{"formula": "gaseous Me2C=CH2", "case": "name: isobutene", "xc": "binary-encounter-Bethe (BEB) theory on Hartree-Fock orbitals with an ωB97M-V threshold", "remark": "not checked against measurements", "total electron-impact ionization cross section at 10 eV [Å²]": 0.120, "total electron-impact ionization cross section at 12 eV [Å²]": 0.471, "total electron-impact ionization cross section at 15 eV [Å²]": 1.18, "total electron-impact ionization cross section at 20 eV [Å²]": 3.33, "total electron-impact ionization cross section at 30 eV [Å²]": 6.72, "total electron-impact ionization cross section at 50 eV [Å²]": 9.60}
{"formula": "gaseous AsCl2", "case": "name: arsenic dichloride", "xc": "binary-encounter-Bethe (BEB) theory on Hartree-Fock orbitals with an ωB97M-V threshold", "remark": "not checked against measurements", "total electron-impact ionization cross section at 10 eV [Å²]": 0.153, "total electron-impact ionization cross section at 12 eV [Å²]": 0.409, "total electron-impact ionization cross section at 15 eV [Å²]": 1.55, "total electron-impact ionization cross section at 20 eV [Å²]": 4.05, "total electron-impact ionization cross section at 30 eV [Å²]": 7.20, "total electron-impact ionization cross section at 50 eV [Å²]": 9.53}
{"formula": "gaseous AlCl(OtBu)", "case": "name: (tert-butoxo)chloroaluminium", "xc": "binary-encounter-Bethe (BEB) theory on Hartree-Fock orbitals with an ωB97M-V threshold", "remark": "not checked against measurements", "total electron-impact ionization cross section at 10 eV [Å²]": 0.297, "total electron-impact ionization cross section at 12 eV [Å²]": 0.623, "total electron-impact ionization cross section at 15 eV [Å²]": 2.07, "total electron-impact ionization cross section at 20 eV [Å²]": 6.00, "total electron-impact ionization cross section at 30 eV [Å²]": 11.7, "total electron-impact ionization cross section at 50 eV [Å²]": 16.5}
{"formula": "gaseous ZrCl(NH2)3", "case": "name: triamidochlorozirconium", "xc": "binary-encounter-Bethe (BEB) theory on Hartree-Fock orbitals with an ωB97M-V threshold", "remark": "not checked against measurements; Hartree-Fock's electronic state may differ from DFT's", "total electron-impact ionization cross section at 10 eV [Å²]": 0.0450, "total electron-impact ionization cross section at 12 eV [Å²]": 0.522, "total electron-impact ionization cross section at 15 eV [Å²]": 2.25, "total electron-impact ionization cross section at 20 eV [Å²]": 5.62, "total electron-impact ionization cross section at 30 eV [Å²]": 10.2, "total electron-impact ionization cross section at 50 eV [Å²]": 14.0}
{"formula": "gaseous Ru(PF3)3", "case": "name: tris(trifluorophosphine)ruthenium", "xc": "binary-encounter-Bethe (BEB) theory on Hartree-Fock orbitals with an ωB97M-V threshold", "remark": "not checked against measurements; Hartree-Fock's electronic state may differ from DFT's; a ground state's spin is unsure", "total electron-impact ionization cross section at 10 eV [Å²]": 0.228, "total electron-impact ionization cross section at 12 eV [Å²]": 0.749, "total electron-impact ionization cross section at 15 eV [Å²]": 1.77, "total electron-impact ionization cross section at 20 eV [Å²]": 3.82, "total electron-impact ionization cross section at 30 eV [Å²]": 9.47, "total electron-impact ionization cross section at 50 eV [Å²]": 15.9}
{"formula": "gaseous SnMe3(OH)", "case": "name: hydroxotrimethyltin", "xc": "binary-encounter-Bethe (BEB) theory on Hartree-Fock orbitals with an ωB97M-V threshold", "remark": "not checked against measurements", "total electron-impact ionization cross section at 10 eV [Å²]": 0.0469, "total electron-impact ionization cross section at 12 eV [Å²]": 0.481, "total electron-impact ionization cross section at 15 eV [Å²]": 1.54, "total electron-impact ionization cross section at 20 eV [Å²]": 4.87, "total electron-impact ionization cross section at 30 eV [Å²]": 9.58, "total electron-impact ionization cross section at 50 eV [Å²]": 13.4}
{"formula": "gaseous Zn(O2CH)", "case": "name: (formato)zinc", "xc": "binary-encounter-Bethe (BEB) theory on Hartree-Fock orbitals with an ωB97M-V threshold", "remark": "not checked against measurements", "total electron-impact ionization cross section at 10 eV [Å²]": 0.200, "total electron-impact ionization cross section at 12 eV [Å²]": 0.450, "total electron-impact ionization cross section at 15 eV [Å²]": 1.03, "total electron-impact ionization cross section at 20 eV [Å²]": 2.20, "total electron-impact ionization cross section at 30 eV [Å²]": 4.23, "total electron-impact ionization cross section at 50 eV [Å²]": 6.22}
{"formula": "gaseous LiBr", "case": "name: lithium bromide", "xc": "binary-encounter-Bethe (BEB) theory on Hartree-Fock orbitals with an ωB97M-V threshold", "remark": "not checked against measurements", "total electron-impact ionization cross section at 10 eV [Å²]": 0.377, "total electron-impact ionization cross section at 12 eV [Å²]": 1.60, "total electron-impact ionization cross section at 15 eV [Å²]": 3.23, "total electron-impact ionization cross section at 20 eV [Å²]": 5.07, "total electron-impact ionization cross section at 30 eV [Å²]": 6.79, "total electron-impact ionization cross section at 50 eV [Å²]": 7.51}
{"formula": "gaseous Me2CO", "case": "name: acetone", "xc": "binary-encounter-Bethe (BEB) theory on Hartree-Fock orbitals with an ωB97M-V threshold", "remark": "not checked against measurements", "total electron-impact ionization cross section at 10 eV [Å²]": 0.0304, "total electron-impact ionization cross section at 12 eV [Å²]": 0.229, "total electron-impact ionization cross section at 15 eV [Å²]": 0.615, "total electron-impact ionization cross section at 20 eV [Å²]": 2.20, "total electron-impact ionization cross section at 30 eV [Å²]": 5.05, "total electron-impact ionization cross section at 50 eV [Å²]": 7.72}
{"formula": "gaseous AlMe(NH2)2", "case": "name: diamido(methyl)aluminium", "xc": "binary-encounter-Bethe (BEB) theory on Hartree-Fock orbitals with an ωB97M-V threshold", "remark": "not checked against measurements", "total electron-impact ionization cross section at 10 eV [Å²]": 0.104, "total electron-impact ionization cross section at 12 eV [Å²]": 0.570, "total electron-impact ionization cross section at 15 eV [Å²]": 1.68, "total electron-impact ionization cross section at 20 eV [Å²]": 4.16, "total electron-impact ionization cross section at 30 eV [Å²]": 7.65, "total electron-impact ionization cross section at 50 eV [Å²]": 10.5}
{"formula": "gaseous ReS2", "case": "name: rhenium disulfide", "xc": "binary-encounter-Bethe (BEB) theory on Hartree-Fock orbitals with an ωB97M-V threshold", "remark": "not checked against measurements; Hartree-Fock's electronic state may differ from DFT's", "total electron-impact ionization cross section at 10 eV [Å²]": 0.218, "total electron-impact ionization cross section at 12 eV [Å²]": 0.930, "total electron-impact ionization cross section at 15 eV [Å²]": 2.74, "total electron-impact ionization cross section at 20 eV [Å²]": 5.73, "total electron-impact ionization cross section at 30 eV [Å²]": 9.20, "total electron-impact ionization cross section at 50 eV [Å²]": 11.5}
{"formula": "gaseous SbCl2", "case": "name: antimony dichloride", "xc": "binary-encounter-Bethe (BEB) theory on Hartree-Fock orbitals with an ωB97M-V threshold", "remark": "not checked against measurements", "total electron-impact ionization cross section at 10 eV [Å²]": 0.238, "total electron-impact ionization cross section at 12 eV [Å²]": 0.579, "total electron-impact ionization cross section at 15 eV [Å²]": 1.99, "total electron-impact ionization cross section at 20 eV [Å²]": 4.71, "total electron-impact ionization cross section at 30 eV [Å²]": 8.04, "total electron-impact ionization cross section at 50 eV [Å²]": 10.4}
{"formula": "gaseous SnH2Cl", "case": "name: chlorodihydridotin", "xc": "binary-encounter-Bethe (BEB) theory on Hartree-Fock orbitals with an ωB97M-V threshold", "remark": "not checked against measurements", "total electron-impact ionization cross section at 10 eV [Å²]": 0.183, "total electron-impact ionization cross section at 12 eV [Å²]": 0.493, "total electron-impact ionization cross section at 15 eV [Å²]": 1.74, "total electron-impact ionization cross section at 20 eV [Å²]": 3.88, "total electron-impact ionization cross section at 30 eV [Å²]": 6.46, "total electron-impact ionization cross section at 50 eV [Å²]": 8.05}
{"formula": "gaseous ZnEt(SMe)", "case": "name: ethyl(methanethiolato)zinc", "xc": "binary-encounter-Bethe (BEB) theory on Hartree-Fock orbitals with an ωB97M-V threshold", "remark": "not checked against measurements", "total electron-impact ionization cross section at 10 eV [Å²]": 0.372, "total electron-impact ionization cross section at 12 eV [Å²]": 1.26, "total electron-impact ionization cross section at 15 eV [Å²]": 2.96, "total electron-impact ionization cross section at 20 eV [Å²]": 6.32, "total electron-impact ionization cross section at 30 eV [Å²]": 10.9, "total electron-impact ionization cross section at 50 eV [Å²]": 14.6}
{"formula": "gaseous SiH3(hmds)", "case": "name: (bis(trimethylsilyl)amino)silane", "xc": "binary-encounter-Bethe (BEB) theory on Hartree-Fock orbitals with an ωB97M-V threshold", "remark": "not checked against measurements", "total electron-impact ionization cross section at 10 eV [Å²]": 0.185, "total electron-impact ionization cross section at 12 eV [Å²]": 0.618, "total electron-impact ionization cross section at 15 eV [Å²]": 2.88, "total electron-impact ionization cross section at 20 eV [Å²]": 9.77, "total electron-impact ionization cross section at 30 eV [Å²]": 19.7, "total electron-impact ionization cross section at 50 eV [Å²]": 27.5}
{"formula": "gaseous CrS2", "case": "name: chromium disulfide", "xc": "binary-encounter-Bethe (BEB) theory on Hartree-Fock orbitals with an ωB97M-V threshold", "remark": "not checked against measurements; its ionization threshold is unsure; Hartree-Fock's electronic state may differ from DFT's; spin-contaminated", "total electron-impact ionization cross section at 10 eV [Å²]": 0.264, "total electron-impact ionization cross section at 12 eV [Å²]": 1.05, "total electron-impact ionization cross section at 15 eV [Å²]": 2.90, "total electron-impact ionization cross section at 20 eV [Å²]": 5.45, "total electron-impact ionization cross section at 30 eV [Å²]": 8.45, "total electron-impact ionization cross section at 50 eV [Å²]": 10.5}
{"formula": "gaseous AlH2(SiH3)", "case": "name: dihydrido(silyl)aluminium", "xc": "binary-encounter-Bethe (BEB) theory on Hartree-Fock orbitals with an ωB97M-V threshold", "remark": "not checked against measurements", "total electron-impact ionization cross section at 10 eV [Å²]": 0.0350, "total electron-impact ionization cross section at 12 eV [Å²]": 0.511, "total electron-impact ionization cross section at 15 eV [Å²]": 1.89, "total electron-impact ionization cross section at 20 eV [Å²]": 4.34, "total electron-impact ionization cross section at 30 eV [Å²]": 7.25, "total electron-impact ionization cross section at 50 eV [Å²]": 8.75}
{"formula": "gaseous GeCl3(NMe2)", "case": "name: trichloro(dimethylamino)germane", "xc": "binary-encounter-Bethe (BEB) theory on Hartree-Fock orbitals with an ωB97M-V threshold", "remark": "not checked against measurements", "total electron-impact ionization cross section at 10 eV [Å²]": 0.113, "total electron-impact ionization cross section at 12 eV [Å²]": 0.399, "total electron-impact ionization cross section at 15 eV [Å²]": 1.83, "total electron-impact ionization cross section at 20 eV [Å²]": 6.14, "total electron-impact ionization cross section at 30 eV [Å²]": 12.4, "total electron-impact ionization cross section at 50 eV [Å²]": 17.8}
{"formula": "gaseous Ga(MeCp)Me2", "case": "name: dimethyl(methylcyclopentadienyl)gallium", "xc": "binary-encounter-Bethe (BEB) theory on Hartree-Fock orbitals with an ωB97M-V threshold", "remark": "not checked against measurements", "total electron-impact ionization cross section at 10 eV [Å²]": 0.767, "total electron-impact ionization cross section at 12 eV [Å²]": 1.77, "total electron-impact ionization cross section at 15 eV [Å²]": 3.67, "total electron-impact ionization cross section at 20 eV [Å²]": 8.52, "total electron-impact ionization cross section at 30 eV [Å²]": 15.5, "total electron-impact ionization cross section at 50 eV [Å²]": 21.3}
{"formula": "gaseous TaCl5(PMe3)", "case": "name: pentachloro(trimethylphosphine)tantalum", "xc": "binary-encounter-Bethe (BEB) theory on Hartree-Fock orbitals with an ωB97M-V threshold", "remark": "not checked against measurements; Hartree-Fock's electronic state may differ from DFT's", "total electron-impact ionization cross section at 10 eV [Å²]": 0.0489, "total electron-impact ionization cross section at 12 eV [Å²]": 0.434, "total electron-impact ionization cross section at 15 eV [Å²]": 3.10, "total electron-impact ionization cross section at 20 eV [Å²]": 10.3, "total electron-impact ionization cross section at 30 eV [Å²]": 20.4, "total electron-impact ionization cross section at 50 eV [Å²]": 28.6}
{"formula": "gaseous SeF2", "case": "name: selenium difluoride", "xc": "binary-encounter-Bethe (BEB) theory on Hartree-Fock orbitals with an ωB97M-V threshold", "remark": "not checked against measurements", "total electron-impact ionization cross section at 10 eV [Å²]": 0.000323, "total electron-impact ionization cross section at 12 eV [Å²]": 0.287, "total electron-impact ionization cross section at 15 eV [Å²]": 0.689, "total electron-impact ionization cross section at 20 eV [Å²]": 1.39, "total electron-impact ionization cross section at 30 eV [Å²]": 2.98, "total electron-impact ionization cross section at 50 eV [Å²]": 4.56}
{"formula": "gaseous Mo(CO)6", "case": "name: hexacarbonylmolybdenum", "xc": "binary-encounter-Bethe (BEB) theory on Hartree-Fock orbitals with an ωB97M-V threshold", "remark": "not checked against measurements; its ionization threshold is unsure; Hartree-Fock's electronic state may differ from DFT's", "total electron-impact ionization cross section at 10 eV [Å²]": 0.838, "total electron-impact ionization cross section at 12 eV [Å²]": 1.82, "total electron-impact ionization cross section at 15 eV [Å²]": 3.05, "total electron-impact ionization cross section at 20 eV [Å²]": 5.63, "total electron-impact ionization cross section at 30 eV [Å²]": 11.8, "total electron-impact ionization cross section at 50 eV [Å²]": 17.7}
{"formula": "gaseous PhCOOH", "case": "name: benzoic acid", "xc": "binary-encounter-Bethe (BEB) theory on Hartree-Fock orbitals with an ωB97M-V threshold", "remark": "not checked against measurements", "total electron-impact ionization cross section at 10 eV [Å²]": 0.118, "total electron-impact ionization cross section at 12 eV [Å²]": 0.750, "total electron-impact ionization cross section at 15 eV [Å²]": 1.97, "total electron-impact ionization cross section at 20 eV [Å²]": 4.82, "total electron-impact ionization cross section at 30 eV [Å²]": 9.84, "total electron-impact ionization cross section at 50 eV [Å²]": 14.6}
{"formula": "gaseous EtSH", "case": "name: ethanethiol", "xc": "binary-encounter-Bethe (BEB) theory on Hartree-Fock orbitals with an ωB97M-V threshold", "remark": "not checked against measurements", "total electron-impact ionization cross section at 10 eV [Å²]": 0.148, "total electron-impact ionization cross section at 12 eV [Å²]": 0.562, "total electron-impact ionization cross section at 15 eV [Å²]": 1.51, "total electron-impact ionization cross section at 20 eV [Å²]": 3.68, "total electron-impact ionization cross section at 30 eV [Å²]": 6.73, "total electron-impact ionization cross section at 50 eV [Å²]": 9.15}
{"formula": "gaseous GeH3(OiPr)", "case": "name: isopropoxygermane", "xc": "binary-encounter-Bethe (BEB) theory on Hartree-Fock orbitals with an ωB97M-V threshold", "remark": "not checked against measurements", "total electron-impact ionization cross section at 10 eV [Å²]": 0.0232, "total electron-impact ionization cross section at 12 eV [Å²]": 0.250, "total electron-impact ionization cross section at 15 eV [Å²]": 1.32, "total electron-impact ionization cross section at 20 eV [Å²]": 4.29, "total electron-impact ionization cross section at 30 eV [Å²]": 8.89, "total electron-impact ionization cross section at 50 eV [Å²]": 12.7}
{"formula": "gaseous PI3", "case": "name: phosphorus triiodide", "xc": "binary-encounter-Bethe (BEB) theory on Hartree-Fock orbitals with an ωB97M-V threshold", "remark": "not checked against measurements", "total electron-impact ionization cross section at 10 eV [Å²]": 0.269, "total electron-impact ionization cross section at 12 eV [Å²]": 2.13, "total electron-impact ionization cross section at 15 eV [Å²]": 5.67, "total electron-impact ionization cross section at 20 eV [Å²]": 10.6, "total electron-impact ionization cross section at 30 eV [Å²]": 15.9, "total electron-impact ionization cross section at 50 eV [Å²]": 18.8}
{"formula": "gaseous SnCl(OEt)", "case": "name: chloro(ethoxo)tin", "xc": "binary-encounter-Bethe (BEB) theory on Hartree-Fock orbitals with an ωB97M-V threshold", "remark": "not checked against measurements", "total electron-impact ionization cross section at 10 eV [Å²]": 0.0212, "total electron-impact ionization cross section at 12 eV [Å²]": 0.416, "total electron-impact ionization cross section at 15 eV [Å²]": 1.97, "total electron-impact ionization cross section at 20 eV [Å²]": 5.13, "total electron-impact ionization cross section at 30 eV [Å²]": 9.51, "total electron-impact ionization cross section at 50 eV [Å²]": 13.0}
{"formula": "gaseous AsH2(NH2)", "case": "name: aminoarsine", "xc": "binary-encounter-Bethe (BEB) theory on Hartree-Fock orbitals with an ωB97M-V threshold", "remark": "not checked against measurements", "total electron-impact ionization cross section at 10 eV [Å²]": 0.0189, "total electron-impact ionization cross section at 12 eV [Å²]": 0.509, "total electron-impact ionization cross section at 15 eV [Å²]": 1.44, "total electron-impact ionization cross section at 20 eV [Å²]": 3.12, "total electron-impact ionization cross section at 30 eV [Å²]": 5.36, "total electron-impact ionization cross section at 50 eV [Å²]": 6.99}
{"formula": "gaseous SiEtF2", "case": "name: ethyldifluorosilicon", "xc": "binary-encounter-Bethe (BEB) theory on Hartree-Fock orbitals with an ωB97M-V threshold", "remark": "not checked against measurements", "total electron-impact ionization cross section at 10 eV [Å²]": 0.155, "total electron-impact ionization cross section at 12 eV [Å²]": 0.363, "total electron-impact ionization cross section at 15 eV [Å²]": 0.843, "total electron-impact ionization cross section at 20 eV [Å²]": 2.44, "total electron-impact ionization cross section at 30 eV [Å²]": 5.57, "total electron-impact ionization cross section at 50 eV [Å²]": 8.52}
{"formula": "gaseous Co(SiCl3)(CO)", "case": "name: carbonyl(trichlorosilyl)cobalt", "xc": "binary-encounter-Bethe (BEB) theory on Hartree-Fock orbitals with an ωB97M-V threshold", "remark": "not checked against measurements; its ionization threshold is unsure; Hartree-Fock's electronic state may differ from DFT's", "total electron-impact ionization cross section at 10 eV [Å²]": 0.140, "total electron-impact ionization cross section at 12 eV [Å²]": 0.617, "total electron-impact ionization cross section at 15 eV [Å²]": 2.62, "total electron-impact ionization cross section at 20 eV [Å²]": 6.41, "total electron-impact ionization cross section at 30 eV [Å²]": 11.8, "total electron-impact ionization cross section at 50 eV [Å²]": 16.3}
{"formula": "gaseous IrO", "case": "name: iridium monoxide", "xc": "binary-encounter-Bethe (BEB) theory on Hartree-Fock orbitals with an ωB97M-V threshold", "remark": "not checked against measurements; Hartree-Fock's electronic state may differ from DFT's; a ground state's spin is unsure", "total electron-impact ionization cross section at 10 eV [Å²]": 0.0550, "total electron-impact ionization cross section at 12 eV [Å²]": 0.408, "total electron-impact ionization cross section at 15 eV [Å²]": 1.43, "total electron-impact ionization cross section at 20 eV [Å²]": 3.05, "total electron-impact ionization cross section at 30 eV [Å²]": 5.18, "total electron-impact ionization cross section at 50 eV [Å²]": 6.85}
{"formula": "gaseous ZrFCl2", "case": "name: dichlorofluorozirconium", "xc": "binary-encounter-Bethe (BEB) theory on Hartree-Fock orbitals with an ωB97M-V threshold", "remark": "not checked against measurements; Hartree-Fock's electronic state may differ from DFT's", "total electron-impact ionization cross section at 10 eV [Å²]": 0.207, "total electron-impact ionization cross section at 12 eV [Å²]": 0.417, "total electron-impact ionization cross section at 15 eV [Å²]": 1.41, "total electron-impact ionization cross section at 20 eV [Å²]": 3.94, "total electron-impact ionization cross section at 30 eV [Å²]": 7.33, "total electron-impact ionization cross section at 50 eV [Å²]": 10.1}